r2SCAN meta-GGA gives Ti2Rh3Ga (P-3m1) a ρλ product along the least favorable axis of 20.5 ×10⁻¹⁶ Ω m². r2SCAN shifted to the HSE06 gap gives Ca₂Mg₂As₂O (I4/mmm) a n(0) of 2.72, an optical dielectric constant of 7.41, an index of refraction at 589 nm of 3.15, a Δn (long-wavelength limit) of 0.055, a double refraction for 589 nm light of 0.266 and a photon energy at which the direct absorption coefficient reaches 1 μm⁻¹ of 1.85 eV. r2SCAN+rVV10 gives RbK₃Ag₂Bi₂ (Pm) a Rb-site Vzz of -2.70 ×10²¹ V/m², an EFG asymmetry parameter η at the Rb site of 0.32, a Rb quadrupolar coupling magnitude of 8.72 MHz, a max. NQR freq. (Rb) of 4.43 MHz, an Ag-site Vzz of -17.8 ×10²¹ V/m² and an EFG asymmetry parameter η at the Ag site of 0.16. r2SCAN+rVV10 shifted to the HSE06 gap gives C₈H₁₂CdN₁₀O₂ (Cc) a n(0) of 1.67, an optical dielectric constant of 2.78, an index of refraction at 589 nm of 1.69, a Δn (long-wavelength limit) of 0.211, a double refraction for 589 nm light of 0.230 and an Abbe number Vd of 39.